Calculated properties

1. AuBr, S substituting for Br in a sheet, 1 in 18: DFT-PBEsol (remark: doubtful) net spin moment of the cell 0.420 μB, largest spin moment on one atom 0.118 μB
2. orthorhombic molybdenum rhenium sulfide Mo3ReS8 [Pmm2], neutral vacancy on the molybdenum sublattice (site 2 of 3), supercell size: 24 atoms, reference: pure elements: DFT (LDA) (remark: doubtful: it includes the strain energy of another functional's geometry) formation energy 4.93 eV
3. InGaAlN3 [P3m1]: PET-OMat-S (machine-learned potential) (remark: without LO-TO splitting) highest zone-center phonon frequency 725 cm-1
4. intermetallic NaHg, film with its surfaces parallel to the (001) planes, ≈8 Å thick, Hg → Pb substitution at the outermost Hg sites: DFT-r2SCAN density of states within about 0.2 eV of the Fermi level 0.353 states/eV per atom
5. orthorhombic RuSeTe [Pmn21]: RPBE (remark: doubtful: it includes the strain energy of another functional's geometry) formation energy -0.21 eV/atom
6. orthorhombic HfTiSiGe [Pmmm]: DFT-PBE density of states within about 0.4 eV of the Fermi level 0.570 states/eV per atom
7. hexagonal intermetallic TiRh [P-6m2], (11-20) facet, 10.0 Å thin film: PET-MAD-S 1.6 (machine-learned potential) surface energy 2.15 J/m2
8. orthorhombic intermetallic YCu2 [Imma], (100) facet, 6.4 Å thin film: DFT-r2SCAN density of states within about 0.2 eV of the Fermi level 0.716 states/eV per atom
9. monoclinic GeSi5N8 [Pm], antimony atom occupying a silicon lattice site (site 5 of 5), 20% Sb substitution: r²SCAN0 calculated gap between filled and empty levels 1.550 eV, net spin moment of the cell 0.998 μB, largest spin moment on one atom 0.307 μB
10. monoclinic Al4PAs2Sb [Cm], (010) facet, 6.1 Å thin film: DFT (LDA) ionization energy 5.46 eV
11. β-tin nitride, (0001) facet, 8.7 Å thin film: DFT-r2SCAN electron affinity 5.58 eV
12. monoclinic Mo2Te3S [Cm]: r²SCAN+rVV10 lattice constant a 28.59 Å, lattice constant b 3.443 Å, lattice constant c 5.954 Å, β of the conventional cell 101.3 °